crystal; space group; case; functional; remark; result
low quartz (silica); -; N–Cu defect pair (N_{O}–Cuᵢ), charge +1, spin 1/2, about C1 symmetry, nucleus: Si with 3 O at 1.60 to 1.64 Å and 1 N at 1.68 Å, 2.77 Å from the atom with the most spin, mean of 2 alike; HSE; the isotropic part lacks core polarization; "principal ²⁹Si hyperfine value (smallest in size) 11.0 MHz; principal ²⁹Si hyperfine value (middle in size) 12.6 MHz; principal ²⁹Si hyperfine value (largest in size) 13.3 MHz"
α-Si3N4; P31c; interstitial P; DD-RSH-CAM; "a lower state may be missing; a charge may not be stable; a further charge may be stable; the carriers may be the host's own; this method missed its lab check"; lowest stable charge -5 e
monoclinic ZrO2; P21/c; N on O's site next to interstitial H, charge -1, spin 1/2, on the O site with 3 Zr at a mean 2.09 Å, about C1 symmetry, nucleus: Zr with 7 O at 2.03 to 2.28 Å, 3.35 Å from the atom with the most spin; DD-PBE0 on HSE06 geometries; "not checked against measurements; this charge is never the stable one"; quadrupole coupling eQVzz/h of ⁹¹Zr -22.2 MHz
diffusion of the Si vacancy along the coincidence interface of tetragonal WSi2(110) with Si-terminated 3C-SiC(111); -; 4:9 coincidence cell, rotation angle 0.2°, SiC strained by -1.7% and -2.5%; RPBE; "the same calculation in r2SCAN missed its lab check; an idealized interface"; segregation energy from the same defect in bulk WSi2 (negative if bound) -0.10 eV
atomic Si on the ferromagnetic Co(0001) surface; -; most favorable site, 2.1 Si atoms nm⁻²; rev-vdW-DF2; -; "vibrational frequency of Si in the fixed host (lowest of three modes) 155 cm⁻¹; vibrational frequency of Si in the fixed host (middle of three modes) 158 cm⁻¹; vibrational frequency of Si in the fixed host (highest of three modes) 319 cm⁻¹"
W(CO)6 adsorbed on bare Cu(111); -; coverage 1.14 per nm², intact; vdW-DF2; "the same calculation in r2SCAN+rVV10 missed its lab check; at best metastable, as a reacted form is lower in r2SCAN+rVV10"; adsorption energy (negative if bound) -0.35 eV
non-crystalline In-Ga oxide of metal composition In:Ga = 1:1; -; "O atom (bonded to 3 In; 3.49 Å from the defect) at an O vacancy (charge +2; the missing O was bonded to 3 In; nearest metals In at 1.9 Å, In at 2.3 Å, In at 2.4 Å, In at 3.1 Å and Ga at 3.2 Å)"; HSE06 on r2SCAN geometries; "such values missed their lab check; a learned potential made the glass"; quadrupole coupling C_Q of ¹⁷O 6.13 MHz
ordered Sc₀.₁₂₅Al₀.₈₇₅N; #8; Co atom occupying a Sc lattice site (CoSc), atomically ordered alloy; HSE; "less sure for a partly filled d or f shell; the host's gap may be too narrow; this method missed its lab check"; "transition level above valence band (+2/+1) 0.31 eV; transition level below conduction band (+2/+1) 5.07 eV; transition level above valence band (+1/0) 0.83 eV; transition level below conduction band (+1/0) 4.55 eV; transition level above valence band (0/-1) 2.33 eV; transition level below conduction band (0/-1) 3.04 eV"
monoclinic gallium oxide; -; P atom occupying an O lattice site (PO), O site (CN = 3, 2 tetrahedral Ga neighbors), Q = +1, P off-site after relaxation, w/o free-carrier scattering, defect conc. 1E20/cm3; HSE06 (partly with r2SCAN force constants) + T-matrix and Boltzmann transport; "the same calculation in r2SCAN missed its lab check on dopants that give free carriers; the longest shear waves are probably too slow"; mean phonon-defect scattering rate from the mass change alone (1 THz) 0.0034 ns⁻¹
an isolated pair of neutral P and Ag atoms; -; lowest electronic state found; scalar-relativistic r2SCAN; -; "highest occupied orbital energy (0.6 Å apart) -6.48 eV; highest occupied orbital energy (0.7 Å apart) -7.07 eV; highest occupied orbital energy (0.8 Å apart) -5.83 eV; highest occupied orbital energy (0.9 Å apart) -5.46 eV; highest occupied orbital energy (1 Å apart) -5.06 eV; highest occupied orbital energy (1.1 Å apart) -5.24 eV"
cobalt disilicide; #225; randomly located oxygen interstitial defects (O_i), 2.9 for every 100 atomic sites of the perfect crystal; GGA-PBEsol; -; "density 5.04 g/cm³; volume change from the perfect crystal with as many sites (uncertain by 0.5 points or more) 2.2 %"
gaseous Ni(MeCp); -; name: (methylcyclopentadienyl)nickel; ωB97M-V//ωB97X-D3(BJ); -; ground-state spin multiplicity 2